Simulation summary

Within PBEsol, cotunnite (plumbous chloride) (+3.6% biaxial strain in the (010) plane) (remark: doubtful) is found to have a hole effective mass m_h* harmonically averaged over directions of 2.105 m₀.